{"formula": "Ta₃W₃Li₄", "sg": "Amm2", "xc": "LDA", "remark": "doubtful: the cell and its end members may not have kept one structure", "enthalpy of mixing ΔH_mix from the I4/mmm end members Ta₃Li₂ and W₃Li₂ [meV/atom]": 28.71}